- GaAl₂InO₆ [R3]: DFT (PBE) (remark: doubtful) m_h* (harmonic average over directions) 1.712 m0
- Pb₃CdCs₄Br₁₂ [Im3̄m], ε_biax = +2.4% in the (001) plane: DFT (r2SCAN) electron effective mass m* 0.31 m0